Simulation summary

Q: What does r2SCAN give for the Sr2CdWO6(100) surface (P21/c) (remark: perhaps lowered by a distortion)?
A: The surface energy σ is 1.1 J m⁻².

Q: What does r2SCAN+rVV10 give for rock-salt CaO (Fm-3m)?
A: The average sound velocity v_m is 5.49 km s⁻¹, the max. P-wave velocity V_P over all directions is 8.43 km s⁻¹, the minimum sound velocity over all directions is 4.82 km s⁻¹, the characteristic acoustic impedance of the polycrystalline material is 28.1 MRayl and the minimum lattice thermal conductivity at room temperature (Cahill model) is 1.34 W/(m K).

Task: estimate the r2SCAN result for Sr3CdO4 (Pm-3m).
Answer: shear modulus G 60 GPa and elastic modulus (E) 150 GPa

Q: What does r2SCAN+rVV10 give for Na2MnS2 (Ibam)?
A: The formation energy from the elements is -1.3 eV/atom.

Q: What does r2SCAN+rVV10 give for the Sb3Te2S(0001) surface (P-3m1)?
A: The surface energy σ is 0.2 J m⁻².

Q: What does HSE06 give for Al2CS (I-42d)?
A: The calculated smallest valence-to-conduction band separation at the same k-point is 2.52 eV.

Q: What does r2SCAN give for Fe2VAl (Fm-3m)?
A: The max. principal κ_L (300 K, BTE, r2SCAN) is 89.94 W/(m K).

Q: What does r2SCAN give for SnV2O6 (P-31m)?
A: The magnetization M is 0.2 μ_B/atom.